DFT results

compound, symmetry, case, functional, remark, spin-up minus spin-down electron count in the atom's Voronoi cell [electrons]
diamond cubic silicon, #227, "Sb_{Si}–V_{Si} center, charge -2, spin 1/2, about D3d symmetry, nucleus: Si with 4 Si at 2.36 to 2.39 Å, 2.39 Å from the atom with the most spin, mean of 6 alike", DD-PBE0 on HSE06 geometries, probably depends on the cell's size; sensitive to the k-mesh, 0.022